Computed values

Al2InLiP4Sr (No. 111) / PBE+D3 (remark: doubtful: the cell and its end members may not have kept one structure) / enthalpy of mixing ΔH_mix from the P-43m end members LiSrIn3P4 and LiSrAl3P4: -13.66 meV per atom